Task: estimate the DD-r2SCANH with spin-orbit coupling result for WMo3Se8 (space group P-6m2).
Answer: calculated bandgap 1.3 eV

Task: estimate the HSE06 result for Hg3In2Se6 (space group No. 146).
Answer: calculated bandgap 1.0 eV